CaAuIn2 (0 0 1) [Cmcm, orthorhombic] (11.3 Å thick layer) was studied in HSE06, where its WF equals 4.11 eV.

wolframite-type ScTaO4 was studied in r2SCAN, where its mean separation ⟨d⟩ between scandium and its 8 closest neighbors equals 2.397 Å.

Experimentally, bulk Ti2InN (Cr2AlC type, P63/mmc) has a band gap of 0 eV (a metal, no gap). Within HSE06, Ti2InN MAX phase (11-20) (7.6 Å thick layer) is found to have a calculated E_gap of 0.00 eV.

Mn substituting for Sb (site 4 of 4) in Sb4Te3 [C2/m] (1 in 24) was studied in HSE06 (remark: doubtful: the moment doesn't fit the electron count, so bands are partly filled on this k-mesh), where its calculated E_LUMO − E_HOMO equals 0.000 eV, its M_tot per cell equals 4.5 Bohr magnetons and its largest atomic spin magnetic moment equals 4.600 Bohr magnetons.

HfTeH2 (11-20) [R3m, rhombohedral] (7.1 Å thick layer) was studied in LAK (remark: doubtful: it includes the strain energy of another functional's geometry), where its surface formation energy equals 0.42 J/m^2.

Nb on the vanadium site (Nb_V) in SrVO3 [P21/m, monoclinic] (substituted fraction x = 1/6) was studied in HSE06, where its calculated E_LUMO − E_HOMO equals 1.621 eV, its M_tot per cell equals 6 Bohr magnetons and its largest atomic spin magnetic moment equals 1.536 Bohr magnetons.

Within PBEsol, Li on the Zn site (LiZn) (next to 1 Ge and 4 Zn) in Sr2Zn5Ge3 [Cmm2, orthorhombic] (substituted fraction x = 1/15) is found to have a DOS within ~0.4 eV of E_F of 0.265 states/eV per atom.

VSnGe [P3212, trigonal] was studied in BLYP, where its net magnetic moment μ equals 0.10 μ_B/atom.

CoIn6 [P4/mmm, tetragonal] was studied in HSE06, where its DOS within ~0.4 eV of E_F equals 0.503 states/eV per atom.

SrNi4P2 [P42/mnm, tetragonal] was studied in r2SCAN+rVV10, where its DOS within ~0.4 eV of E_F equals 0.714 states/eV per atom.

Within HSE06, Ca3Ga2O6 [I4/mmm, tetragonal] is found to have a formation energy from the elements of -2.50 eV/atom.

BaCuSn2 [Cmcm, orthorhombic] was studied in PBEsol, where its DOS within ~0.2 eV of E_F equals 0.439 states/eV per atom.